According to r2SCAN meta-GGA, cadmium telluride in F4̄3m, #216 ((111) equi-biaxial tensile straining with free Poisson relaxation perpendicular to the plane) has a Cd-Te bond length (most elongated bond) under a biaxial strain of 0% of 2.838 Å, a Cd-Te bond length (most elongated bond) under a biaxial strain of 0.8% of 2.849 Å, a Cd-Te bond length (most elongated bond) under a biaxial strain of 2% of 2.867 Å, a Cd-Te bond length (most elongated bond) under a biaxial strain of 4% of 2.901 Å, a Cd-Te bond length (most elongated bond) under a biaxial strain of 6% of 2.939 Å and a Cd-Te bond length (most elongated bond) under a biaxial strain of 8% of 2.980 Å.